DFT results

r2SCAN, of the electrons alone, at long wavelengths run on ScNbO4 in C2/c finished: optical birefringence = 0.167, refractive index = 2.271
HSE06, of the electrons alone, at long wavelengths run on Pr3Re2O9 in P-1 finished: optical birefringence = 0.113, refractive index = 2.249
PBEsol+U, of the electrons alone, at long wavelengths run on Sr2PaO4 in Pbam finished: optical birefringence = 0.059, refractive index = 2.022
HSE06, of the electrons alone, at long wavelengths run on tetragonal zircon bismuth vanadate finished: optical birefringence = 0.298, refractive index = 2.226; vs experimental value: BiVO4 (phase not stated): refractive index 2.45 (at 670 nm, mean index)